- F1 Ru4 Sb8 Zr20 (Cm), non-spin-polarized: r2SCAN formation energy -0.78 eV per atom
- Cl1 F3 Na1 Sb1 (Pbca): r2SCAN formation energy -2.36 eV per atom